First-principles data

We ran EAM (force field) on NiCo4Fe3 (space group #38) and found that its B0 is 159 GPa. When the (110) facet of CdO (space group #216) (10.6 Å thick) is calculated with DFT-PBE, the electron affinity χ is 5.2 eV. We ran PBE+D3(BJ) on the (100) surface of alpha-cristobalite SiO2 (space group P43212) (5.0 Å film) (remark: doubtful: it includes the strain energy of another functional's geometry) and found that its surface energy is 0.8 J m⁻². Measurements on SiO2 (amorphous) find a mean surface energy of 0.259 J/m² (296 K, surface in air, HF solution calorimetry). When the (100) surface of La2Ni2Ga3Al (space group Cmmm) (6.4 Å film) is calculated with DFT-PBE, the average distance from each atom to its closest neighbor is 2.596 Å, the film thickness measured between the outermost atomic centers is 4.333 Å and the smallest interatomic separation is 2.344 Å. When Sc2InAl3N6 (space group P31m) is calculated with PET-OMat-S+D3(BJ) (machine-learned potential), the lowest q = 0 optical phonon frequency ν_opt (minus sign if imaginary) is 154.6 cm⁻¹. We ran PBE+D4 on neutral antisite As on the P sublattice in GaIn2PAs2 (space group #156) (relative to the pure elements, supercell of 24 atoms) (remark: doubtful: it includes the strain energy of another functional's geometry) and found that its E_form is 0.0 eV. When CdPdO3 (space group #9) is calculated with SevenNet-l3i5+D3(BJ) (machine-learned potential), the Voigt–Reuss–Hill shear modulus is 17.14 GPa, the Hill Young's modulus EH is 48.40 GPa, the VRH Poisson's ratio is 0.412, the polycrystalline longitudinal sound velocity is 4.192 km/s, the S-wave velocity of the polycrystalline material is 1.621 km/s and the Debye characteristic temperature from elastic data is 229.3 K. When the (11-20) facet of CrCuS2 (space group #160) (5.2 Å thick) is calculated with DFT-PBEsol, the surface energy is 0.8 J m⁻². We ran DFT-PBEsol on an Al substitutional on Zn in Zn2Mg5O7 (space group #12) (site fraction 1/6) and found that its calculated largest Eg near the Fermi energy is 2.917 eV and its calculated energy of the lowest unoccupied state relative to the highest occupied state is 0.000 eV. We ran DFT-PBEsol on a neutral S vacancy (site 1 of 4) in MgZn3S4 (space group P3m1) (under +1% of biaxial strain in the (0001) plane, 32-atom cell, from the pure elements) and found that its E_form is 3.8 eV. We ran DFT-PBE on Bi2GaScO6 (space group #146) and found that its E_form is -1.9 eV/atom. We ran B3LYP on CsH2AsO4 (space group #11) and found that its calculated band-gap energy is 5.9 eV.